DFT-PBEsol gives a Mo atom occupying a Zr lattice site (7-fold site) in Pb3InZr5 (P63/mcm) (1 of 20 replaced) a density of states within about 0.4 eV of the Fermi level of 0.647 states/eV per atom.

DFT-PBEsol gives NiPdTi2Si4 (Pm) a density of states within about 0.4 eV of the Fermi level of 0.434 states/eV per atom.

MS0 gives Os6TiTa2Mg3 (Cmmm) a density of states within about 0.4 eV of the Fermi level of 0.725 states/eV per atom and an energy of mixing from MgTaOs2 and MgTiOs2 in the P4/mmm structure of -7.486 meV/atom.

DFT-PBEsol predicts that S substituting for N (site 2 of 2) in TaNbN (Cm) (16.7% S) has a density of states within about 0.4 eV of the Fermi level of 0.490 states/eV per atom.

DFT-HSE06 gives GaAl3B8 (Fmmm) a density of states within about 0.4 eV of the Fermi level of 0.112 states/eV per atom.

TM predicts that Bi2Pd4Ca (P42/mnm) has a density of states within about 0.4 eV of the Fermi level of 0.541 states/eV per atom.

rev-vdW-DF2 gives Y2OBr2 (C2/m) a density of states within about 0.4 eV of the Fermi level of 0.510 states/eV per atom.

mBEEF gives a neutral vacant Zr site (site 3 of 3) in TiZr3As4 (P3m1) (32-atom simulation cell) a density of states within about 0.4 eV of the Fermi level of 0.430 states/eV per atom.

DFT-r2SCAN predicts that Mo3V5 (P4/mmm) has a density of states within about 0.4 eV of the Fermi level of 1.082 states/eV per atom.

HISS predicts that Y5SiSe5 (C2/m) has a density of states within about 0.4 eV of the Fermi level of 0.184 states/eV per atom.

HSEsol gives Mn3Ge (Pm-3n) a density of states within about 0.4 eV of the Fermi level of 0.423 states/eV per atom, a spin polarisation near the Fermi level of -23.48 % and a largest spin moment on one atom of 4.029 μB. When Mn3Ge (D0_19, P63/mmc) is measured, the ordered moment is 2.4 μB (for Mn, 77 K, composition Mn3.4Ge).

DFT-HSE06 predicts that a neutral vacant O site (3-fold site) in AgPdO3 (Cmmm) (30-atom simulation cell) has a density of states within about 0.4 eV of the Fermi level of 0.246 states/eV per atom.